DFT results

* surface reaction CH₃NH_ads → CH₃_ads + NH_ads at the Co/Si-terminated (110) surface of CoSi₂: optB88-vdW//rev-vdW-DF2 (remark: the same calculation in rev-vdW-DF2 missed its lab check) E_a from the adsorbed reactant 2.13 eV
* bixbyite In2O3 in Ia-3, C on O's site next to N on O's site, charge +3, atom: N with 1 C at 1.29 Å and 3 In at 2.22 to 2.42 Å, part of the defect: r²SCAN ΔSCF (remark: such values missed their lab check) N 1s core-level binding energy shift relative to substitutional N on the O site in charge state -1 3.46 eV, N 1s initial-state CLS vs. N_O (q = -1) 2.70 eV, final-state contribution to the N 1s core-level shift relative to N on the O site in charge state -1 0.76 eV
* bare Mo(110), reaction [C2H5O]* + Mo(NtBu)2(NMe2)2 → NMe2* + [C2H5O]Mo(NtBu)2(NMe2) (Mo(NtBu)2(NMe2)2 = bis(tert-butylimido)bis(dimethylamido)molybdenum) at a full inhibitor layer of ethanol (bound by EtOH → C2H5O* + ½ H2; 5.9 per nm²), less one molecule per cell,, 1.54 nm² cell: rev-vdW-DF2//r²SCAN+rVV10 (remark: not checked against measurements; the reference layer relaxed to a lower form) ΔE, separated reactants → adsorbed products 0.30 eV, overall energy change of reaction from isolated reactants to isolated products 0.96 eV
* gaseous Mo(EtCp)(CO), name: carbonyl(ethylcyclopentadienyl)molybdenum: binary-encounter-Bethe (BEB) theory on Hartree-Fock orbitals with an ωB97M-V threshold (remark: not checked against measurements; Hartree-Fock's electronic state may differ from DFT's) maximum total electron-impact ionization cross section 24.5 Å², E(σ_max) for electron-impact ionization 74 eV
* otherwise hydrogen-terminated Si(001) 2x1 surface, reaction SiH3Cl(g) → SiH3* + Cl* (dissociative adsorption) at the two atoms of one dimer (bare Si and bare Si), surface supercell of 2.36 nm²: transition-state theory on HSE06-D3(BJ)//r²SCAN+rVV10 with a CCSD(T) cluster correction (remark: r2SCAN+rVV10 missed its lab check on barriers) log10 of the gas-surface reaction rate in s⁻¹ per free site at a reactant gas pressure of 1 Torr and 400 °C 2.4, log10 of the gas-surface reaction rate in s⁻¹ per free site at a reactant gas pressure of 1 Torr and 600 °C 2.4, log10 of the gas-surface reaction rate in s⁻¹ per free site at a reactant gas pressure of 1 Torr and 800 °C 2.4, log10 of the gas-surface reaction rate in s⁻¹ per free site at a reactant gas pressure of 1 Torr and 1000 °C 2.4, log10 of the surface reaction rate constant in s⁻¹, starting from the adsorbed state, at 400 °C 10.1, log10 of the surface reaction rate constant in s⁻¹, starting from the adsorbed state, at 600 °C 10.7
* 1.5×10²¹ cm⁻³ Bi-doped Si₃Ge (P-4m2 host, Ge-site dopant fraction 12.5%), periodically doped ordered alloy, neutral impurities, r2SCAN cell parameters from before doping, excluding SOC: TASK on r²SCAN geometries (remark: not checked against measurements) carrier group velocity at the Fermi surface divided by that of the pristine host band, corrected for the array's zone folding 1.04, unfolded spectral weight at the Fermi level 87 %, bismuth admixture in the band at the Fermi energy 11 %, contribution of the replaced host atom to the band at the Fermi surface before doping 4.5 %
* β-Ga2O3 in C2/m, In on Ga's site next to interstitial H, charge +1, at a 6-fold site of Ga, C1 symmetry, local vibrational mode: the highest of 3, mainly a stretch of O-H: DFT (r2SCAN) (remark: rough, as the stretch pulls hard on its neighbours) ω_harm 3127 cm-1, harmonic frequency calculated in the 80-atom host supercell with one k-point 3114 cm-1, harmonic vibrational frequency of the deuterated defect (H → D) 2280 cm-1, ω_harm (¹⁶O→¹⁸O, one O at 1.00 Å from defect H) 3117 cm-1
* gaseous LaBr2(NH2), name: amidodibromolanthanum: CCSD(T)//ωB97X-D3(BJ) (remark: not checked against measurements) VIE 9.66 eV, adiabatic ionization energy 8.73 eV, EA (vertical) 1.03 eV, electron affinity E(optimized neutral) − E(optimized anion) 1.14 eV, anion VDE 1.22 eV
* anatase titanium dioxide, C at an interstitial site: DFT (r2SCAN) Bader charge of the C atom in charge state +4 2.35 e, Bader charge of the C atom in charge state 0 0.31 e
* second transition state in the aqueous cleavage of the Si-Si bond of Si(SiH3)3-SiH3 (a cluster model of silicon) by HF2⁻, 3 further explicit waters, etchant at 1 mol/L, associative path; at this point: Si-Si breaks and H transfer: B3LYP-D4/C-PCM Si–Si_LG distance (LG: leaving group) 3.388 Å, imaginary frequency (absolute value) 62 cm-1
* gas-phase reaction MoOF4 + C6H5OH → MoO(OC6H5)F3 + HF, second reactant: a molecular model of a phenolic hydroxyl; surface modeled: an oxidised carbon mask, or a resist: ωB97X-D3(BJ) length of the first reactant's molybdenum–fluorine bond undergoing reaction 1.84 Å, first-reactant Mayer bond order for the Mo–F bond that undergoes reaction 0.90, Mo partial charge in the first reactant (Hirshfeld scheme) 1.13 e, separation between the H and O atoms of the second reactant's reacting bond 0.96 Å, H–O Mayer bond order in the second reactant (reacting bond) 0.96
* CHC adsorbed on Ir(111), A = 1.03 nm²: r²SCAN+rVV10//rev-vdW-DF2 (remark: the surface itself rearranges; at best metastable in rev-vdW-DF2; lies above a mixture of thinner and denser layers in rev-vdW-DF2) average formation energy per adsorbate with respect to CH₄ and H₂ gases, 7.8 adsorbates/nm² 3.55 eV
* aqueous cleavage of the Si-O bond of Si(OSiH3)2(CH3)-OSiH3 (a cluster model of a low-k organosilicate) by HF with acetic acid, explicit solvation by 3 extra waters, 1 molar etchant in preassociated form, associative channel: r²SCAN-D4/SMD//B3LYP-D4 (remark: this method missed its lab check; in ωB97M-V/SMD it lies below a neighboring minimum, so is no barrier from that side) G(TS3, Si-O breaking) − ΣG(isolated reactants) at 25 °C 52.1 kJ mol⁻¹
* aqueous reaction Si(OCH3)3(CH2OC(O)(CH2CH2CH3)) + H2O → Si(OH)(OCH3)2(CH2OC(O)(CH2CH2CH3)) + CH3OH, undissociated solutes at 1 mol L⁻¹ in pure water, no explicit solvent molecules: ωB97M-V/SMD//B3LYP-D4 (remark: checked against only a few measurements) G(products) − G(reactants) at 25 °C -14.1 kJ mol⁻¹, electronic reaction energy ΔE -5.3 kJ mol⁻¹
* amorphous HfO₂ with 6.7×10¹⁴ OH/cm², reaction O-H* + GeH4 → O-GeH3* + H2, supercell area of 1.19 nm²: rev-vdW-DF2//r²SCAN+rVV10 (remark: not checked against measurements; one patch of a glass that a learned potential made) ΔE, separated reactants → adsorbed products 0.10 eV, overall energy change of reaction from isolated reactants to isolated products 0.17 eV, desorption energy E_des of the gas-phase product 0.06 eV
* bond-switching model of amorphous SiO₂ at normal density, one NH3 molecule, energetically preferred site in one glass model, centered 2.28 Å from the nearest atom of the unperturbed network, closest approach N–Si at 2.01 Å, guest at rest: r²SCAN+rVV10 (remark: the glass is a bond-switching model) net charge of the molecule from Bader analysis 0.06 e, bond length (maximum over the molecule's bonds) 1.023 Å, maximum atomic displacement of the glass 0.33 Å, deformation energy of the glass 1.15 eV
* face-centered cubic rhodium, He diffusing interstitially, path: the lowest for long-range travel: DFT-PBEsol (remark: it may have changed its form; this method missed its lab check) activation energy for migration in the most favorable orientation, (111) biaxial strain of -2% 0.145 eV, activation energy for migration in the most favorable orientation, (111) biaxial strain of +2% 0.106 eV
* monoclinic zirconia, B atom occupying an O lattice site, at the 4e position, surrounded by 3 zirconium and 1 oxygen atoms averaging 2.21 Å away: r²SCAN with HSE06 band edges (remark: the host's gap may be too narrow) charge-state transition level (3+/+) referenced to the VBM 3.60 eV, charge-state transition level (3+/+) under the CBM 1.60 eV, charge-state transition level (−/3−) referenced to the VBM 4.57 eV, charge-state transition level (−/3−) under the CBM 0.64 eV
* LaPt2Ge2 in P4/nmm, r2SCAN structure: PBEsol + Boltzmann transport with a constant mean free path (remark: the same calculation in r2SCAN missed its lab check; so anisotropic that a polycrystal's value can lie far from the mean) Hall carrier concentration n_H at 295 K (from the magnitude of the mean R_H) 20.2 ×10²² cm⁻³, ratio of Hall mobility to mean free path (in nm) at 295 K 0.233 cm2/V·s
* SiH₃Cl adsorbed on the clean, buckled-dimer Ge(100)-p(2×2) surface, coverage 0.78 × 10¹⁴ cm⁻², molecular state: r²SCAN+rVV10 (remark: this method missed its lab check; at best metastable, as a reacted form is lower in r2SCAN+rVV10) adsorption energy E_ads (negative = exothermic) -0.45 eV
* germanium dangling bond with two Si back-bonds and one Ge back-bond near the SiO₂/Si₀.₂₅Ge₀.₇₅(001) interface, Si₀.₂₅Ge₀.₇₅ relaxed, 1.4 Å into the Si0.25Ge0.75 from interface 1, total charge +1, reaction: Ge-H + H in a bond of the channel → bare Ge + H2: r²SCAN + harmonic transition-state theory (remark: one path at one site in one model; only H's modes are counted; no tunnelling; the same calculation in HSE06 missed its lab check) hydrogen-to-deuterium isotope effect on the backward reaction rate at 125 °C 3.1, hydrogen-to-deuterium isotope effect on the backward reaction rate at 400 °C 2.4
* gaseous trichlorosilane (SiHCl3), Cl atom (bonded to Si; one of 3 alike), isolated molecule: HSE06 ΔSCF on r²SCAN+rVV10 geometries Cl 2p3/2 core ionization energy (vacuum-level reference, calibrated using one measured peak) 206.60 eV, Cl 2p3/2 binding energy minus that of Cl bonded to H in gaseous HCl -0.79 eV
* gas-phase reaction Zr(OMe)4(CO) → Zr(OMe)4 + CO: PBE0-D3(BJ) (remark: not checked against measurements) BDE at 298 K 9.0 kJ mol⁻¹, ΔS(298 K, 1 bar) for the reaction 102 J/(mol K)
* YNi4Si in Cmmm, r2SCAN structure, axes c < a < b: DFT (r2SCAN) ⟨v_F⟩ 4.46 ×10⁵ m/s